Simulation summary

Calculations on CaBeF₄ (calcium tetrafluoroberyllate) (I4₁/a) with r²SCAN yield a V/N of 10.8 Å³/atom. Calculations on HfZrNbAl (Amm2) with r²SCAN yield a V/N of 19.6 Å³/atom. With r²SCAN, we obtain for Nb3Mo3AlSi (R3) a V/N of 15.9 Å³/atom. With r²SCAN, we obtain for Dy₂Ni₂Sb (P4/mbm) a V/N of 19.5 Å³/atom. Calculations on MgTa₂N₃ (P6₃/mcm) with r²SCAN yield a V/N of 10.2 Å³/atom. With r²SCAN, we obtain for 1T-chromium ditelluride a V/N of 26.8 Å³/atom. With r²SCAN, we obtain for Mg₄B₆O₁₂Te (I4̄3m) a V/N of 10.3 Å³/atom. Calculations on Rb₂TlP₇ (P1) with r2SCAN+rVV10 yield a V/N of 28.1 Å³/atom. With r2SCAN+rVV10, we obtain for Nb₅AlSn₂ (I4/mcm) a V/N of 18.4 Å³/atom. Calculations on CsNa8Br (R3m) with optB86b-vdW yield a V/N of 40.6 Å³/atom. Calculations on MnAlB (Cmcm) with r²SCAN yield a V/N of 10.5 Å³/atom. With r²SCAN, we obtain for Sc₂ZrTiN₄ (R3̄m) a V/N of 11.0 Å³/atom. Calculations on Hf₁₈Rh₂Bi₇ (P6̄2m) with r²SCAN yield a V/N of 22.2 Å³/atom. Calculations on TbCoGeH₂ (P6₃/mmc) with GGA-PBEsol yield a V/N of 11.3 Å³/atom. Calculations on Ni₁₁O₁₂ (C2/m) with r2SCAN+U yield a V/N of 9.4 Å³/atom. With GGA-PBEsol, we obtain for Y2Sc4SiS5 (C2/m) a V/N of 18.8 Å³/atom.